Simulation summary

Ca2 Pd1 Tl1 (Fm-3m) by DFT (r2SCAN) → density 6.52 g/cm³, atomization energy per atom 3.10 eV/atom, total density of states (TDOS) at EF 0.552 per eV per atom
3C-SiC(111) C face with a mixed CN/As (2:1) termination at a strain of +2.5% by VASP (PBE) → reaction energy for surface grafting 0.218 eV per site, depth of the valence band maximum below the vacuum level 9.56 eV, electron affinity (EA) 8.36 eV